Computed values

According to B2GP-PLYP-D3(BJ)//ωB97X-D3(BJ), the gas-phase ion-pair formation e⁻ + Hf(NMe2)3(O2CH) → Hf(NMe2)3⁺ + O2CH⁻ + e⁻ (remark: not checked against measurements) has a thermochemical threshold energy at 0 K of 7.72 eV. According to r2SCAN-D4//ωB97X-D3(BJ), the gas-phase protolysis TaH3Cp2 + N2H4 → TaH2(NH2NH)Cp2 + H2 (remark: the same calculation in ωB97M-V missed its lab check on activation energies; part of the path wasn't followed, so the barrier may be higher) has an activation enthalpy at 298 K (from separated reactants, singlet path) of 181.8 kJ/mol. At the r2SCAN-D4//ωB97X-D3(BJ) level, the gas-phase dissociative electron attachment e⁻ + PMe2(OiPr) → PMe2 + OiPr⁻ (remark: not checked against measurements) shows a thermochemical threshold energy at 0 K of 1.70 eV. At the DFT-HSE06 level, the complex formed by a vacancy on the indium sublattice and a gallium-on-zinc antisite in indium gallium zinc oxide (P2/m, no. 10) (cation-ordered structure, In site coordinated by 6 O, average distance 2.19 Å, total magnetic moment 1 μB for q = -1 and 0 μB for q = -2) (remark: from an extrapolated curve; such barriers missed their lab check, and real ones can be far lower) shows a Marcus capture barrier (electron capture at charge -1) of 0.08 eV, a classical capture barrier from the configuration-coordinate curves (hole capture at charge -2) of 0.02 eV and a Marcus capture barrier (hole capture at charge -2) of 0.00 eV. At the DFT-r2SCAN level, a Zn atom (bonded to 4 O; 2.88 Å from the defect) at interstitial H (charge +1; as a hydroxyl; nearest metals Ga at 2.4 Å, In at 2.6 Å, Zn at 2.9 Å, In at 3.1 Å and In at 3.2 Å) in non-crystalline In–Ga–Zn oxide with [In]:[Ga]:[Zn] = 5:1:6 (remark: such values missed their lab check; a learned potential made the glass) shows a quadrupole coupling C_Q of ⁶⁷Zn of -13.6 MHz and a field-gradient asymmetry η of 0.74. According to harmonic transition-state theory on optB88-vdW//rev-vdW-DF2, the reaction iPr-amd* → CH3CH(CH3)NC(CH3)NC(CH3)CH3* + H* on Al/Cu-terminated θ-CuAl2(101) (iPr-amd: N,N'-diisopropylacetamidinate) (remark: the same calculation in rev-vdW-DF2 missed its lab check on barriers; the barrier may be too low, as DFT didn't follow the whole path) has a log10 of the forward rate constant in s⁻¹ (200 °C) of -0.7, a log10 of the forward rate constant in s⁻¹ (300 °C) of 1.7, a log10 of the forward rate constant in s⁻¹ (400 °C) of 3.3 and a log10 of the backward rate constant in s⁻¹ (300 °C, per site at unit coverages) of 4.0. According to DFT-r2SCAN, the 11 O atoms (those within 4 Å of the defect) at interstitial H (charge -1; as H on metal; nearest metals In at 1.8 Å, In at 2.0 Å, Ga at 3.1 Å, Ga at 3.5 Å and Ga at 3.7 Å) in amorphous indium gallium oxide with an atomic In:Ga ratio of 1:1 (remark: not checked against measurements; a learned potential made the glass; usually not the lowest form at this charge; without the cell's charged background, about 0.2 eV higher per unit of positive charge) has a mean initial-state O 1s binding-energy shift (relative to the same atoms without the defect) of -0.13 eV. At the rev-vdW-DF2//r2SCAN+rVV10 level, the reaction O-WCl4* + H2S → O-WCl3(SH)* + HCl (co-reactant's ligand exchange; following O-H* + WCl5 → O-WCl4* + HCl; the grafted W is bonded to one O and one OH of the surface) on α-cristobalite SiO2(101) with 4.9 single Si-OH groups per nm² (surface cell area 1.63 nm²) (remark: r2SCAN+rVV10 missed its lab check on barriers; the saddle may be that of another motion) shows an activation barrier (from the adsorbed state) of 0.75 eV, a transition-state energy (relative to the separated reactants) of -0.08 eV, a reverse barrier (from the adsorbed products) of 0.02 eV and an overall barrier (largest rise from any state to a later one, desorption included) of 0.85 eV.